Task: estimate the GGA-PBE result for the (11-20) facet of ordered Na0.5Li0.5AlS2 in P3m1 (7.7 Å slab).
Answer: mean nearest-neighbour distance 2.299 Å, height difference between the highest and lowest nuclei in the film 7.183 Å and minimum interatomic distance 2.111 Å